Computed values

Na at the Cu Σ3 (111)[1-10] symmetric tilt GB (fcc), substituting for Cu on the boundary plane, one solute atom per 0.66 nm² by r2SCAN (remark: this method missed its lab check) -> E_seg relative to a substitutional site in bulk Cu (negative if bound) 0.00 eV